Simulation summary

tetragonal AgNi₅Se₈ (I-4m2) by HSE06 -> electronic density of states near the Fermi level (within about 0.4 eV) 0.472 states/eV per atom
Ta8VN9 (R3m), far pair by PBEsol (remark: doubtful: the cell, or its vacuum, may be too small for this result) -> energy of the pair relative to the two isolated defects -0.031 eV
cubic NiSbTe (001) (P2₁3), film 12.5 angstroms in thickness by r2SCAN -> electronic density of states near the Fermi level (within about 0.2 eV) 0.471 states/eV per atom
Ra2CaPtO6 (Fm-3m), neutral O interstitial, 40-atom cell by HSE06 -> electronic density of states near the Fermi level (within about 0.4 eV) 0.380 states/eV per atom